| Crystal | System | Functional | Average distance between the defect P atom and 4 neighboring Ga atoms [Å] |
|---|---|---|---|
| wurtzite gallium(III) nitride | P_N–P_N complex, Cs-symmetric defect, net charge 0 | HSE06 at r2SCAN's lattice | 2.201 |